First-principles data

Crystal	Space group	System	Method	Substitution energy [eV]
monoclinic SnGeTe$_{2}$	#6	Pb$_{\mathrm{Ge}}$ (site 2 of 2), substituted fraction x = 1/8	PBEsol	-0.56